Calculated properties

Zr$_{2}$BC (Amm2, orthorhombic) by N12 -> D(E) averaged from about 0.2 eV below to about 0.2 eV above E$_{F}$ 0.451 states/eV per atom, mean magnitude of the group velocity on the Fermi surface 3.914 10⁵ m/s
Y$_{6}$Pd$_{2}$LiZn$_{3}$ (I4mm, tetragonal) by BLYP -> calculated energy gap 0.0 eV
InAl2P2Bi (Cm) by DFT-LDA -> Voigt–Reuss–Hill shear modulus 34.11 GPa, E$_{Hill}$ 87.57 GPa, Poisson's ratio ν$_{H}$ in the Hill approximation 0.283, longitudinal sound velocity v$_{l}$ (polycrystalline) 4.779 km s⁻¹, S-wave velocity of the polycrystalline material 2.627 km s⁻¹
KSeO$_{2}$Br (P2$_{1}$/m, monoclinic) by MGGAC (remark: doubtful) -> electron effective mass m* 0.54 m_e
BaO (P6$_{3}$/mmc, hexagonal) by DFT-LDA -> static ε$_{r}$ 22; vs expt.: BaO (Fm-3m): static permittivity 34 (at 248 and 333 K, 600 MHz)
V2Zn5Pt (C222) by v2-sregTM -> net magnetization 0.4 μB per atom
BiAsSe (C2/m, monoclinic), P = 2 GPa by HSE06+D3(BJ) -> calculated energy gap 0.0 eV
MgHfRh4Zn2 (P4/mmm) by DFT (PBEsol) -> D(E) averaged from about 0.2 eV below to about 0.2 eV above E$_{F}$ 0.363 states/eV per atom, Voigt–Reuss–Hill shear modulus 79.15 GPa, E$_{Hill}$ 207.1 GPa, elastic stiffness coefficient c$_{11}$ 300.2 GPa, elastic stiffness coefficient c$_{12}$ 99.39 GPa, elastic stiffness coefficient c$_{13}$ 142.2 GPa